DFT results

DFT (LDA) run on PtSeS (#156), antimony-for-sulfur substitution (site 2 of 3), Sb doping level: 16.7% finished: near-Fermi-level density of states (DOS, window half-width ≈ 0.4 eV) = 0.244 states/eV per atom
DFT-PBE run on Al2NP (#160), gallium-for-aluminum substitution (4-fold site), sublattice concentration 1/26 finished: substitutional energy = 0.78 eV
MACE-MPA-0 (machine-learned potential) run on YPtGa3 (#119) finished: enthalpy of formation = -0.71 eV atom⁻¹
DFT (r2SCAN) run on ordered Al0.5Ga0.5N (#156) (remark: doubtful: it includes the strain energy of another functional's geometry) finished: mixing enthalpy with respect to P63mc AlN and P63mc GaN = 9.185 meV atom⁻¹